DFT results

r2SCAN run on trigonal CaAlAsS (space group No. 156) finished: calculated band gap = 2.17 eV